First-principles data

Calculations on a neutral Ga vacancy (site 3 of 3) in Ga3Al2N4P in Cm (30-atom cell) with DFT (LDA) (remark: doubtful: the moment doesn't fit the electron count, so bands are partly filled on this k-mesh) yield a net spin moment of the cell of 0.886 μB and a largest spin moment on one atom of 0.418 μB.
With Hartree-Fock, we obtain for the Ga_B defect in tetragonal Al3As5B2 in I-4m2 (1 in 10) a computed widest gap near the Fermi level of 6.896 eV and a computed gap between filled and empty levels of 6.896 eV.
Calculations on orthorhombic SSeZr in Imma with PET-OMAD-S (machine-learned potential) yield a bulk modulus of 38 GPa.
Calculations on a (1 1 0) slab of tetragonal CoPt8 in I4/mmm (11.7 Å film) with GAM yield a density of states within about 0.2 eV of the Fermi level of 1.284 states/eV per atom, a spin polarisation near the Fermi level of -41.27 % and a largest spin moment on one atom of 2.259 μB.
With DFT-PBEsol, we obtain for orthorhombic B2FeMnW in Cmmm a density of states within about 0.4 eV of the Fermi level of 0.786 states/eV per atom, a spin polarisation near the Fermi level of -24.48 %, a largest spin moment on one atom of 1.345 μB and an energy of mixing from Mn2FeB2 and W2FeB2 in the P4/mbm structure of 23.02 meV/atom.
With TM, we obtain for the neutral v_Mo defect in cubic Mo3Ru in Pm-3n (32-atom cell) a density of states within about 0.4 eV of the Fermi level of 1.031 states/eV per atom.
Calculations on the neutral Li_i defect in monoclinic As2Rb3 in C2/c (30-atom cell) with HISS yield a density of states within about 0.4 eV of the Fermi level of 0.650 states/eV per atom.
With MS1, we obtain for the Ta_Nb defect (next to 6 C) in trigonal C3N3Nb2W4 in P3m1 (25% Ta) a density of states within about 0.4 eV of the Fermi level of 0.250 states/eV per atom.
Calculations on monoclinic Cd2Na2Rb2Se3Te in Pm with DFT-PBEsol yield a bulk modulus of 17 GPa.
With DFT-PBEsol, we obtain for the Cl_F defect in cubic AgF3 in Im-3 (1 in 24) a density of states within about 0.4 eV of the Fermi level of 0.304 states/eV per atom.
With DFT-r2SCAN, we obtain for the neutral Ag_Au defect (next to 1 Ag, 1 Pd and 6 Sn) in trigonal AgAu4Pd3Sn8 in P-3m1 (48-atom cell, from the pure elements) a defect formation energy of 0.6 eV.
Calculations on a (0 1 0) slab of monoclinic CdPb3SnTe5 in Cm (9.0 Å film) with HISS yield a computed band gap of 1.5 eV.
Calculations on orthorhombic BeCdSe2 in Pmn21 with PET-MAD-S 1.6 (machine-learned potential) (remark: without LO-TO splitting) yield a top optical phonon of 511 cm-1.
With DFT-PBEsol, we obtain for AuSnSb in F-43m a lattice constant a of 6.733 Å, a density of 9.519 g/cm³, a mean distance to the nearest neighbour of 2.916 Å and a mean distance from Au to its 8 nearest neighbours of 2.916 Å.
With DFT-r2SCAN, we obtain for the neutral B_i defect in cubic Ca3Ge4Ir4 in I-43m (33-atom cell) a density of states within about 0.4 eV of the Fermi level of 0.317 states/eV per atom.
With DFT-r2SCAN, we obtain for a (1 0 1) slab of tetragonal Cu5Rh in P4/mmm (10.0 Å film) a mean distance to the nearest neighbour of 2.483 Å, a distance between the film's outermost nuclei of 8.923 Å and a shortest distance between two atoms of 2.442 Å.
With optB88-vdW, we obtain for a (1 0 0) slab of tetragonal Br4HK5 in I4/mmm (9.2 Å film) an ionization energy of 4.2 eV.
Calculations on the neutral v_Ag defect (site 1 of 2) in tetragonal Ag2AlCuSe4 in I-4 (32-atom cell, from the pure elements) with r²SCAN+D3(BJ)-ATM (remark: doubtful: it includes the strain energy of another functional's geometry) yield a defect formation energy of 1.4 eV.
Calculations on cubic Br6K2S in Fm-3m with DFT-PBEsol yield a static permittivity of 13.
Calculations on a neutral La vacancy in KLaFe2O6 in P4/mmm (40-atom cell) with r²SCAN+rVV10 (remark: doubtful) yield a net spin moment of the cell of 30.25 μB.
Calculations on a (1 1 0) slab of orthorhombic GaLa2Ni2 in Cmmm (11.3 Å film) with rev-vdW-DF2 yield a density of states within about 0.2 eV of the Fermi level of 0.773 states/eV per atom.
Calculations on tetragonal Mo2RuTi2 in I4/mmm with DFT-PBEsol yield an elastic constant C33 of 397.8 GPa, an elastic constant C44 of 91.23 GPa, a Poisson's ratio (Hill average) of 0.286, a longitudinal speed of sound in a polycrystal of 6.516 km/s, a transverse speed of sound in a polycrystal of 3.566 km/s and an elastic Debye temperature of 481.8 K.
Calculations on the Bi_Te defect in orthorhombic Ga4Se3Te in Pmn21 (1 in 4) with optPBE-vdW (remark: doubtful) yield a substitution energy of 1.3 eV.
Calculations on monoclinic La5NO2S2Se2 in C2/m with DFT-PBEsol yield a mean electron mass of 1.10 m_e.